Computed values

## transition state of the gas-phase ligand exchange TaH3Cp2 + AlCl3 → TaH3CpCl + AlCpCl2, elementary reaction 1 of 2 in the spin-singlet route
ωB97X-D3(BJ) results
Ta-C distance (bond that the reaction breaks): 2.48 Å
Ta-C Mayer bond order (bond that the reaction breaks): 1.15
Al-Cl distance (bond that the reaction breaks): 2.15 Å
Al-Cl Mayer bond order (bond that the reaction breaks): 0.94
Ta-Cl distance (bond that the reaction forms): 2.89 Å
Ta-Cl Mayer bond order (bond that the reaction forms): 0.29

## the reactant complex of the gas-phase protolysis TaH3Cp2 + HBr → TaH3CpBr + CpH, singlet
ωB97X-D3(BJ) results
Ta-C distance (bond that the reaction breaks): 2.38 Å
Ta-C Mayer bond order (bond that the reaction breaks): 2.06
H-Br distance (bond that the reaction breaks): 1.48 Å
H-Br Mayer bond order (bond that the reaction breaks): 0.81
Ta-Br distance (bond that the reaction forms): 4.11 Å
Ta-Br Mayer bond order (bond that the reaction forms): 0.08

## the gas-phase ligand exchange Ta(CH3)F4 + Al(CH3)3 → Ta(CH3)2F3 + Al(CH3)2F
ωB97X-D3(BJ) results
Ta-C distance (new bond in the first product): 2.14 Å
Ta-C Mayer bond order (new bond in the first product): 1.09
Hirshfeld charge on the Ta in the first product: 0.86 e
Al-F distance (new bond in the second product): 1.67 Å
Al-F Mayer bond order (new bond in the second product): 1.06
Hirshfeld charge on the Al in the second product: 0.65 e